Simulation summary

With r2SCAN on HSE06 geometries, we obtain for Pt on Al's site in wurtzite AlN (P63mc) (charge -1, spin 1, about Cs symmetry, nucleus: Al with 4 N at 1.89 to 1.90 Å, 4.95 Å from the atom with the most spin) (remark: the isotropic part lacks core polarization) an isotropic ²⁷Al hyperfine coupling a of 9.05 MHz and an axial ²⁷Al hyperfine coupling b (A∥ = a + 2b) of 0.91 MHz.